Ag_Hf in monoclinic HfO2 (P21/c, no. 14) was studied in HSE, where its zero-phonon line (ZPL) for hole capture at q = -3 equals 2.92 eV, its reorganisation energy λ for hole capture by a centre of charge -3 equals 1.12 eV, its average phonon energy for hole capture in charge state -3 equals 59 meV, its Huang–Rhys factor S (lower bound, hole capture, q = -3) equals 19.1, its classical barrier ΔE_b for non-radiative hole capture in the -3 charge state equals 0.72 eV and its emission peak energy for radiative hole capture in charge state -3 equals 1.80 eV.

Ni on Ti's site in rutile TiO2 (P42/mnm) was studied in r²SCAN with HSE06 band edges (remark: this method missed its lab check on levels), where its ZPL position for electron capture by a center of charge -1 equals 2.11 eV, its Franck-Condon shift d_FC for capture of an electron by a center of charge -1 equals 0.97 eV, its average vibrational quantum for electron capture by a centre of charge -1 equals 74 meV, its Huang–Rhys factor (lower bound) for electron capture in the -1 charge state equals 13.1, its classical barrier for nonradiative electron capture in the -1 charge state equals 0.34 eV and its emission FWHM at 300 K for electron capture in charge state -1 equals 0.67 eV.

La_In in InAl7N8 (Cm, no. 8) (ordered alloy) was studied in HSE, where its ZPL position for electron capture by a center of charge +1 equals 3.81 eV, its Franck-Condon shift d_FC for capture of an electron by a center of charge +1 equals 0.77 eV, its average vibrational quantum for electron capture by a centre of charge +1 equals 70 meV, its Huang–Rhys factor (lower bound) for electron capture in the +1 charge state equals 10.9, its classical barrier for nonradiative electron capture in the +1 charge state equals 3.01 eV and its emission peak energy for radiative electron capture in charge state +1 equals 3.04 eV.

Within HSE, Ta_i in wurtzite AlN (remark: a lower state may be missing; this method missed its lab check on levels) is found to have a zero-phonon line (ZPL) for hole capture at q = +2 of 2.97 eV, a reorganisation energy λ for hole capture by a centre of charge +2 of 0.66 eV, an average phonon energy for hole capture in charge state +2 of 82 meV, a Huang–Rhys factor S (lower bound, hole capture, q = +2) of 8.1, a classical barrier ΔE_b for non-radiative hole capture in the +2 charge state of 2.00 eV and an emission peak energy for radiative hole capture in charge state +2 of 2.30 eV.

Within r²SCAN with HSE06 band edges, Sb_Al in zinc-blende AlP (F-43m, no. 216) is found to have a zero-phonon line (ZPL) for hole capture at q = +1 of 1.21 eV, a reorganisation energy λ for hole capture by a centre of charge +1 of 0.31 eV, an average phonon energy for hole capture in charge state +1 of 41 meV, a Huang–Rhys factor S (lower bound, hole capture, q = +1) of 7.5, a classical barrier ΔE_b for non-radiative hole capture in the +1 charge state of 0.66 eV and an emission bandwidth at 300 K for hole capture by a center of charge +1 of 0.33 eV.

Ta_B in c-BN was studied in r²SCAN with HSE06 band edges, where its ZPL position for electron capture by a center of charge +2 equals 3.11 eV, its Franck-Condon shift d_FC for capture of an electron by a center of charge +2 equals 0.49 eV, its average vibrational quantum for electron capture by a centre of charge +2 equals 131 meV, its Huang–Rhys factor (lower bound) for electron capture in the +2 charge state equals 3.7, its classical barrier for nonradiative electron capture in the +2 charge state equals 3.52 eV and its emission FWHM at 300 K for electron capture in charge state +2 equals 0.60 eV.

B on Te's site in 2H-MoTe2 (P63/mmc) was studied in HSE, where its ZPL position for electron capture by a center of charge 0 equals 0.85 eV, its Franck-Condon shift d_FC for capture of an electron by a center of charge 0 equals 0.13 eV, its average vibrational quantum for electron capture by a centre of charge 0 equals 44 meV, its Huang–Rhys factor (lower bound) for electron capture in the 0 charge state equals 2.9, its classical barrier for nonradiative electron capture in the 0 charge state equals 1.04 eV and its emission peak energy for radiative electron capture in charge state 0 equals 0.73 eV.

Interstitial Cr in Pb2ZrTiO6 (R3m) was studied in r²SCAN with HSE06 band edges (remark: a lower state may be missing), where its zero-phonon line (ZPL) for hole capture at q = +2 equals 1.94 eV, its reorganisation energy λ for hole capture by a centre of charge +2 equals 0.53 eV, its average phonon energy for hole capture in charge state +2 equals 52 meV, its classical barrier ΔE_b for non-radiative hole capture in the +2 charge state equals 0.93 eV and its emission bandwidth at 300 K for hole capture by a center of charge +2 equals 0.45 eV.

W_Cd in zinc-blende CdS was studied in r²SCAN with HSE06 band edges (remark: an unsure finite-size correction; a charge may not be stable), where its ZPL position for electron capture by a center of charge +3 equals 1.76 eV, its Franck-Condon shift d_FC for capture of an electron by a center of charge +3 equals 0.39 eV, its average vibrational quantum for electron capture by a centre of charge +3 equals 33 meV, its Huang–Rhys factor (lower bound) for electron capture in the +3 charge state equals 12.0, its classical barrier for nonradiative electron capture in the +3 charge state equals 1.21 eV and its emission FWHM at 300 K for electron capture in charge state +3 equals 0.36 eV.

Cu on Ga's site in alpha-Ga2O3 (R-3c) was studied in r²SCAN with HSE06 band edges (remark: this method missed its lab check on levels), where its zero-phonon line (ZPL) for hole capture at q = -1 equals 2.77 eV, its reorganisation energy λ for hole capture by a centre of charge -1 equals 0.86 eV, its average phonon energy for hole capture in charge state -1 equals 59 meV, its Huang–Rhys factor S (lower bound, hole capture, q = -1) equals 14.5, its classical barrier ΔE_b for non-radiative hole capture in the -1 charge state equals 1.06 eV and its emission bandwidth at 300 K for hole capture by a center of charge -1 equals 0.59 eV.

Within HSE, Pb_Mg in periclase (MgO) (remark: a charge may not be stable) is found to have a ZPL position for electron capture by a center of charge +1 of 3.44 eV, a Franck-Condon shift d_FC for capture of an electron by a center of charge +1 of 1.22 eV, an average vibrational quantum for electron capture by a centre of charge +1 of 85 meV, a Huang–Rhys factor (lower bound) for electron capture in the +1 charge state of 14.4, a classical barrier for nonradiative electron capture in the +1 charge state of 1.01 eV and an emission peak energy for radiative electron capture in charge state +1 of 2.22 eV.

Within HSE, C_Al in B3 AlAs (remark: this method missed its lab check on levels) is found to have a zero-phonon line (ZPL) for hole capture at q = 0 of 1.35 eV, a reorganisation energy λ for hole capture by a centre of charge 0 of 0.21 eV, an average phonon energy for hole capture in charge state 0 of 38 meV, a Huang–Rhys factor S (lower bound, hole capture, q = 0) of 5.7, a classical barrier ΔE_b for non-radiative hole capture in the 0 charge state of 1.50 eV and an emission peak energy for radiative hole capture in charge state 0 of 1.13 eV.

Interstitial Co in 2H-WS2 (P63/mmc) was studied in HSE (remark: a lower state may be missing; this method missed its lab check on levels), where its zero-phonon line (ZPL) for hole capture at q = 0 equals 1.08 eV, its reorganisation energy λ for hole capture by a centre of charge 0 equals 0.19 eV, its average phonon energy for hole capture in charge state 0 equals 36 meV, its Huang–Rhys factor S (lower bound, hole capture, q = 0) equals 5.4, its classical barrier ΔE_b for non-radiative hole capture in the 0 charge state equals 1.01 eV and its emission peak energy for radiative hole capture in charge state 0 equals 0.88 eV.

Within HSE, Si_Sn in rutile SnO2 (P42/mnm, no. 136) is found to have a ZPL position for electron capture by a center of charge +1 of 2.36 eV, a Franck-Condon shift d_FC for capture of an electron by a center of charge +1 of 1.28 eV, an average vibrational quantum for electron capture by a centre of charge +1 of 58 meV, a Huang–Rhys factor (lower bound) for electron capture in the +1 charge state of 21.9, a classical barrier for nonradiative electron capture in the +1 charge state of 0.23 eV and an emission peak energy for radiative electron capture in charge state +1 of 1.08 eV.

Pd_Ge in zinc-blende GeSi was studied in DD-RSH-CAM, where its zero-phonon line (ZPL) for hole capture at q = -1 equals 0.65 eV.

Mg_Zr in HfZrO4 (Cmmm, no. 65) was studied in DD-RSH-CAM, where its ZPL position for electron capture by a center of charge -1 equals 4.72 eV, its Franck-Condon shift d_FC for capture of an electron by a center of charge -1 equals 1.76 eV, its average vibrational quantum for electron capture by a centre of charge -1 equals 49 meV, its Huang–Rhys factor (lower bound) for electron capture in the -1 charge state equals 35.8, its classical barrier for nonradiative electron capture in the -1 charge state equals 1.23 eV and its emission peak energy for radiative electron capture in charge state -1 equals 2.95 eV.

Within r²SCAN with HSE06 band edges, N on O's site in α-TeO2 (P41212) (remark: this method missed its lab check on levels) is found to have a ZPL position for electron capture by a center of charge 0 of 2.87 eV, a Franck-Condon shift d_FC for capture of an electron by a center of charge 0 of 1.04 eV, an average vibrational quantum for electron capture by a centre of charge 0 of 44 meV, a Huang–Rhys factor (lower bound) for electron capture in the 0 charge state of 23.5, a classical barrier for nonradiative electron capture in the 0 charge state of 0.81 eV and an emission FWHM at 300 K for electron capture in charge state 0 of 0.61 eV.

Within r²SCAN with HSE06 band edges, Zn_i in GaAl7N8 (Cm, no. 8) (ordered alloy) (remark: a lower state may be missing) is found to have a zero-phonon line (ZPL) for hole capture at q = 0 of 3.56 eV, a reorganisation energy λ for hole capture by a centre of charge 0 of 0.94 eV, an average phonon energy for hole capture in charge state 0 of 69 meV, a Huang–Rhys factor S (lower bound, hole capture, q = 0) of 13.7, a classical barrier ΔE_b for non-radiative hole capture in the 0 charge state of 1.81 eV and an emission bandwidth at 300 K for hole capture by a center of charge 0 of 0.64 eV.

Within DD-RSH-CAM, Ru_Si in 4H-SiC (P63mc, no. 186) (substitutional site 2b, coordination number 4 with C ligands, mean bond length at the site 1.89 Å) is found to have a ZPL position for electron capture by a center of charge +1 of 2.52 eV, a Franck-Condon shift d_FC for capture of an electron by a center of charge +1 of 0.25 eV, an average vibrational quantum for electron capture by a centre of charge +1 of 92 meV, a Huang–Rhys factor (lower bound) for electron capture in the +1 charge state of 2.7, a classical barrier for nonradiative electron capture in the +1 charge state of 5.14 eV and an emission peak energy for radiative electron capture in charge state +1 of 2.27 eV.

Within r²SCAN with HSE06 band edges, Si_O in tetragonal PbTiO3 (P4mm, no. 99) (substitutional site 1b, coordination number 1 with Ti ligands, mean bond length at the site 1.76 Å) (remark: a charge may not be stable; a lower state may be missing) is found to have a zero-phonon line (ZPL) for hole capture at q = +2 of 2.07 eV, a reorganisation energy λ for hole capture by a centre of charge +2 of 0.57 eV, an average phonon energy for hole capture in charge state +2 of 64 meV, a Huang–Rhys factor S (lower bound, hole capture, q = +2) of 8.8, a classical barrier ΔE_b for non-radiative hole capture in the +2 charge state of 1.00 eV and an emission bandwidth at 300 K for hole capture by a center of charge +2 of 0.49 eV.

Cr_Y in YAl3N4 (Cm, no. 8) (ordered alloy) was studied in HSE (remark: this method missed its lab check on levels), where its zero-phonon line (ZPL) for hole capture at q = 0 equals 2.20 eV, its reorganisation energy λ for hole capture by a centre of charge 0 equals 0.81 eV, its average phonon energy for hole capture in charge state 0 equals 81 meV, its Huang–Rhys factor S (lower bound, hole capture, q = 0) equals 10.1, its classical barrier ΔE_b for non-radiative hole capture in the 0 charge state equals 0.59 eV and its emission peak energy for radiative hole capture in charge state 0 equals 1.39 eV.

Within HSE, Si_O in cuprite Cu2O is found to have a ZPL position for electron capture by a center of charge 0 of 1.10 eV and a Franck-Condon shift d_FC for capture of an electron by a center of charge 0 of 0.77 eV.

Fe_Cd in zinc-blende CdTe (F-43m, no. 216) was studied in r²SCAN+rVV10 with HSE06 band edges (remark: this method missed its lab check on levels), where its ZPL position for electron capture by a center of charge +1 equals 1.14 eV, its Franck-Condon shift d_FC for capture of an electron by a center of charge +1 equals 0.15 eV, its average vibrational quantum for electron capture by a centre of charge +1 equals 16 meV, its Huang–Rhys factor (lower bound) for electron capture in the +1 charge state equals 9.1, its classical barrier for nonradiative electron capture in the +1 charge state equals 1.65 eV and its emission FWHM at 300 K for electron capture in charge state +1 equals 0.21 eV.

Interstitial H in 2H-WSe2 (P63/mmc) was studied in DD-RSH-CAM (remark: not checked against measurements), where its zero-phonon line (ZPL) for hole capture at q = 0 equals 1.14 eV, its reorganisation energy λ for hole capture by a centre of charge 0 equals 0.28 eV, its average phonon energy for hole capture in charge state 0 equals 34 meV, its Huang–Rhys factor S (lower bound, hole capture, q = 0) equals 8.3, its classical barrier ΔE_b for non-radiative hole capture in the 0 charge state equals 0.66 eV and its emission peak energy for radiative hole capture in charge state 0 equals 0.86 eV.

Within DD-RSH-CAM, Ti_Si in HfSiO4 (I41/amd, no. 141) (remark: this method missed its lab check on levels) is found to have a zero-phonon line (ZPL) for hole capture at q = -1 of 6.30 eV, a reorganisation energy λ for hole capture by a centre of charge -1 of 1.38 eV, an average phonon energy for hole capture in charge state -1 of 95 meV, a Huang–Rhys factor S (lower bound, hole capture, q = -1) of 14.6, a classical barrier ΔE_b for non-radiative hole capture in the -1 charge state of 4.40 eV and an emission peak energy for radiative hole capture in charge state -1 of 4.92 eV.

Sn on Mo's site in 2H-MoSe2 (P63/mmc) was studied in r²SCAN+rVV10 with HSE06 band edges, where its ZPL position for electron capture by a center of charge 0 equals 0.84 eV, its Franck-Condon shift d_FC for capture of an electron by a center of charge 0 equals 0.04 eV and its emission FWHM at 300 K for electron capture in charge state 0 equals 0.11 eV.

Within HSE, Mo on Al's site in CuAu-ordered GaAlAs2 (P-4m2) (an ordered alloy) is found to have a zero-phonon line (ZPL) for hole capture at q = 0 of 0.97 eV, a reorganisation energy λ for hole capture by a centre of charge 0 of 0.10 eV, an emission peak energy for radiative hole capture in charge state 0 of 0.87 eV and an emission bandwidth at 300 K for hole capture by a center of charge 0 of 0.17 eV.

Within HSE, As_i in trigonal Te (P3121, no. 152) (remark: an unsure finite-size correction; a lower state may be missing; a charge may not be stable; this method missed its lab check on levels) is found to have a zero-phonon line (ZPL) for hole capture at q = 0 of 0.36 eV, a reorganisation energy λ for hole capture by a centre of charge 0 of 0.24 eV, an average phonon energy for hole capture in charge state 0 of 9 meV, a Huang–Rhys factor S (lower bound, hole capture, q = 0) of 27.6 and a classical barrier ΔE_b for non-radiative hole capture in the 0 charge state of 0.02 eV.

Within r²SCAN with HSE06 band edges, Cu on Si's site in α-quartz SiO2 (P3221) (remark: an unsure finite-size correction; this method missed its lab check on levels) is found to have a zero-phonon line (ZPL) for hole capture at q = -2 of 4.93 eV, a reorganisation energy λ for hole capture by a centre of charge -2 of 0.90 eV, an average phonon energy for hole capture in charge state -2 of 94 meV, a Huang–Rhys factor S (lower bound, hole capture, q = -2) of 9.5, a classical barrier ΔE_b for non-radiative hole capture in the -2 charge state of 4.52 eV and an emission bandwidth at 300 K for hole capture by a center of charge -2 of 0.70 eV.

Within HSE, Pd_Si in α-Si3N4 (P31c, no. 159) (substitutional on Wyckoff letter c (multiplicity 6), nitrogen coordination number 4, mean neighbour distance 1.74 Å) is found to have a zero-phonon line (ZPL) for hole capture at q = -2 of 3.24 eV, a reorganisation energy λ for hole capture by a centre of charge -2 of 1.01 eV, an average phonon energy for hole capture in charge state -2 of 66 meV, a classical barrier ΔE_b for non-radiative hole capture in the -2 charge state of 1.22 eV, an emission peak energy for radiative hole capture in charge state -2 of 2.23 eV and an emission bandwidth at 300 K for hole capture by a center of charge -2 of 0.66 eV.

C_O in alpha-Al2O3 was studied in r²SCAN with HSE06 band edges, where its ZPL position for electron capture by a center of charge 0 equals 4.18 eV, its Franck-Condon shift d_FC for capture of an electron by a center of charge 0 equals 1.34 eV, its average vibrational quantum for electron capture by a centre of charge 0 equals 82 meV, its Huang–Rhys factor (lower bound) for electron capture in the 0 charge state equals 16.3, its classical barrier for nonradiative electron capture in the 0 charge state equals 1.51 eV and its emission FWHM at 300 K for electron capture in charge state 0 equals 0.81 eV.

Cr_Zr in ferroelectric orthorhombic ZrO2 was studied in DD-RSH-CAM (remark: this method missed its lab check on levels), where its zero-phonon line (ZPL) for hole capture at q = -2 equals 4.67 eV, its reorganisation energy λ for hole capture by a centre of charge -2 equals 1.54 eV, its average phonon energy for hole capture in charge state -2 equals 59 meV, its Huang–Rhys factor S (lower bound, hole capture, q = -2) equals 26.3, its classical barrier ΔE_b for non-radiative hole capture in the -2 charge state equals 1.58 eV and its emission peak energy for radiative hole capture in charge state -2 equals 3.13 eV.